First-principles data

DFT-r2SCAN predicts that the (11-20) NbAuSe2 surface (No. 194) (8.5 Å film) has a surface energy of 0.9 J/m2.

DFT-r2SCAN gives Y3Te2S2 (No. 12) a shortest distance between two atoms of 2.788 Å.

PET-OMAD-S (machine-learned potential) predicts that Sn2GeSe3 (No. 156) has a volume of 25 Å³/atom.

DFT-HSE06 gives the point defect v_Se (q = 0) (site 1 of 2) in Zn4SSe2Te (No. 82) (32-atom cell) a theoretical widest gap near the Fermi level of 1.734 eV and a theoretical gap between filled and empty levels of 1.734 eV.